When an Al_Si center in diamond cubic Si (Fd-3m, no. 227) (q = -1, without phonon-carrier scattering) is calculated with PBEsol (partly with r²SCAN force constants) + T-matrix and Boltzmann transport (remark: the same calculation in r2SCAN missed its lab check on dopants that give free carriers), the lattice thermal conductivity at 300 K (1e17 defects/cm³) is 131 W/(m K), the lattice thermal conductivity at 300 K (1e18 defects/cm³) is 131 W/(m K), the lattice thermal conductivity at 300 K (1e19 defects/cm³) is 127 W/(m K), the lattice thermal conductivity at 300 K (1e20 defects/cm³) is 108 W/(m K) and the lattice thermal conductivity at 300 K (1e21 defects/cm³) is 67.3 W/(m K). We ran r²SCAN + T-matrix and Boltzmann transport on Mo on C's site in 4H-SiC (P63mc) (4H polytype, hexagonal (h) C site, charge +2, Mo relaxed off the site, like an interstitial beside a vacancy, no free-carrier scattering, averaged over directions) (remark: this method missed its lab check on dopants that give free carriers; the defect's scattering is probably a little low; rough, as it's largely extrapolated to long waves) and found that its lattice thermal conductivity at 300 K (1e21 defects/cm³) is 42.0 W/(m K). We ran PBEsol (partly with r²SCAN force constants) + T-matrix and Boltzmann transport on Mo on Al's site in alpha-Al2O3 (R-3c) (charge +3, no free-carrier scattering, 1e20 defects/cm³, averaged over directions) (remark: the same calculation in r2SCAN missed its lab check on dopants that give free carriers; the defect's scattering is probably a little low; may not be converged in the phonon mesh) and found that its lattice thermal conductivity at 300 K (free paths limited by boundaries to 20 nm) is 9.54 W/(m K), its lattice thermal conductivity at 300 K (free paths limited by boundaries to 100 nm) is 14.1 W/(m K) and its lattice thermal conductivity at 300 K (free paths limited by boundaries to 1000 nm) is 20.1 W/(m K). We ran r²SCAN + T-matrix and Boltzmann transport on a Ca_In center in GaInZnO₄ (R3m, no. 160) (orientationally averaged, ordered configuration, 1×10²⁰ cm⁻³ defects in the -1 charge state, without scattering by free carriers) (remark: this method missed its lab check on dopants that give free carriers; the real, disordered material conducts heat much less well) and found that its lattice thermal conductivity at 300 K (with only the defect's mass change) is 23.4 W/(m K). We ran PBEsol (partly with r²SCAN force constants) + T-matrix and Boltzmann transport on a P_Ga center in alpha-Ga₂O₃ (neutral defect, directionally averaged) (remark: the same calculation in r2SCAN missed its lab check) and found that its lattice thermal conductivity at 300 K (1e17 defects/cm³) is 15.2 W/(m K), its lattice thermal conductivity at 300 K (1e18 defects/cm³) is 15.2 W/(m K), its lattice thermal conductivity at 300 K (1e19 defects/cm³) is 15.0 W/(m K), its lattice thermal conductivity at 300 K (1e20 defects/cm³) is 13.4 W/(m K) and its lattice thermal conductivity at 300 K (1e21 defects/cm³) is 8.44 W/(m K). We ran HSE06 (partly with r²SCAN force constants) + T-matrix and Boltzmann transport on a Hᵢ center in C (Fd-3m, no. 227) (charge state -1, free-carrier scattering neglected, defect concentration 1 × 10²⁰ cm⁻³) (remark: the same calculation in r2SCAN missed its lab check on dopants that give free carriers; from a small supercell, whose images affect the defect strongly) and found that its lattice thermal conductivity at 300 K (free paths limited by boundaries to 20 nm) is 69.8 W/(m K), its lattice thermal conductivity at 300 K (free paths limited by boundaries to 100 nm) is 221 W/(m K) and its lattice thermal conductivity at 300 K (free paths limited by boundaries to 1000 nm) is 571 W/(m K). We ran PBEsol (partly with r²SCAN force constants) + T-matrix and Boltzmann transport on As on Al's site in wurtzite AlN (P63mc) (charge +2, no free-carrier scattering, 1e20 defects/cm³, averaged over directions) (remark: the same calculation in r2SCAN missed its lab check on dopants that give free carriers; the defect's scattering is probably a little low) and found that its lattice thermal conductivity at 300 K (with only the defect's force-constant change) is 255 W/(m K). When a Sn_Zn center in wurtzite ZnO (P6₃mc, no. 186) (charge state +2, free-carrier scattering neglected, defect concentration 1 × 10²⁰ cm⁻³) is calculated with PBEsol (partly with r²SCAN force constants) + T-matrix and Boltzmann transport (remark: the same calculation in r2SCAN missed its lab check on dopants that give free carriers; the defect's scattering is probably a little low; the change in the bonds probably reaches beyond the atoms calculated), the lattice thermal conductivity at 300 K (perpendicular to c) is 32.1 W/(m K) and the lattice thermal conductivity at 300 K (along c) is 32.4 W/(m K).